{"formula": "Hf5Pd3", "sg": "P4/mmm", "xc": "PBEsol", "density of states N(E) averaged over approximately E_F ± 0.4 eV [states/eV per atom]": 0.782}
{"formula": "SrRhZnIn", "sg": "R3m", "case": "neutral In-on-Rh antisite, 32-atom cell, from the pure elements", "xc": "SevenNet-l3i5 (machine-learned potential)", "E_f [eV]": 0.71}
{"formula": "In₂TeSe", "sg": "P3m1", "xc": "GW (G0W0@r2SCAN)", "theoretical largest E_g near the Fermi energy [eV]": 0.759, "theoretical energy gap between occupied and unoccupied states [eV]": 0.759}
{"formula": "PtAg₃Zn₄(110)", "sg": "P4/mmm", "case": "8.2 Å thick", "xc": "r2SCAN", "remark": "doubtful", "density of states N(E) averaged over approximately E_F ± 0.2 eV [states/eV per atom]": 0.314}
{"formula": "Hf₄MoPd(110)", "sg": "P4/mmm", "case": "9.4 Å thick", "xc": "PBEsol", "WF [eV]": 4.34}
{"formula": "Pd₃Ni₇(110)", "sg": "C2/m", "case": "10.4 Å thick", "xc": "HSE06", "net magnetization [μ_B/atom]": 0.73}
{"formula": "CrPt3", "sg": "P63/mmc", "case": "(0001) surface, 4.5 Å film", "xc": "r2SCAN", "WF [eV]": 5.15}
{"formula": "SrCa2Ag9", "sg": "C2/m", "case": "neutral Ca interstitial, 36-atom cell, from the pure elements", "xc": "OFR2", "remark": "doubtful: it includes the strain energy of another functional's geometry", "E_f [eV]": 1.71}